Simulation summary

* the gas-phase reaction Ru(C2H5)Cp(CO)2 + HOSiH2OSiH2OH → Ru(OSiH2OSiH2OH)Cp(CO)2 + C2H6, second reactant: a molecular model of a pair of neighbouring silanols; surface modeled: silica: ωB97X-D3(BJ) H-O distance (new bond in the first product) 0.98 Å, H-O Mayer bond order (new bond in the first product) 0.89
* reactant complex of the gas-phase protolysis MoO2(acac)2 + CH3CH(CH3)OH → MoO2(CH3CH(CH3)O)(acac) + Hacac, singlet; Hacac: acetylacetone (enol), acac: acetylacetonate: ωB97X-D3(BJ) H-O distance (bond that the reaction forms) 1.91 Å, H-O Mayer bond order (bond that the reaction forms) 0.02